Calculated properties

We ran Stillinger-Weber (force field) on Cd$_{6}$ZnTe$_{7}$ (R3m) and found that its bulk elastic modulus is 44 GPa.
When VMnAl$_{2}$ (P4/mmm) is calculated with HSE06 hybrid DFT (remark: doubtful), the bulk elastic modulus is 111 GPa.
We ran PET-MAD-S 1.6 (machine-learned potential) on Ag$_{2}$AlInS$_{2}$Te$_{2}$ (C2) and found that its bulk elastic modulus is 47 GPa.
We ran SevenNet-0 (machine-learned potential) on FeCo$_{2}$Pd$_{5}$ (Cmmm) and found that its bulk elastic modulus is 159 GPa.
We ran MACE-MPA-0 (machine-learned potential) on Mg3Be2Se2Te3 (Imm2) and found that its bulk elastic modulus is 48 GPa.
When VCo$_{2}$Pb (Fm-3m) is calculated with DFT (PBEsol), the bulk elastic modulus is 181 GPa.
We ran DFT (PBEsol) on Pd$_{4}$In$_{3}$ (R-3) and found that its bulk elastic modulus is 136 GPa.
We ran PET-OMat-S (machine-learned potential) on PbSn$_{4}$CdSe$_{6}$ (P2/m) and found that its bulk elastic modulus is 47 GPa.
We ran SevenNet-l3i5 (machine-learned potential) on MgAs$_{2}$ (Cmce) and found that its bulk elastic modulus is 51 GPa.
We ran MACE-MPA-0 (machine-learned potential) on Gd$_{6}$TaO$_{12}$ (R-3) and found that its bulk elastic modulus is 146 GPa.
We ran SevenNet-0 (machine-learned potential) on NiPd$_{3}$Au$_{3}$Al (C222) (remark: doubtful: it relaxed to a cell whose proportions differ from the given one's by over 8%) and found that its bulk elastic modulus is 154 GPa.
When Y$_{4}$CoRhPd (P2/m) is calculated with SevenNet-l3i5 (machine-learned potential), the bulk elastic modulus is 69 GPa.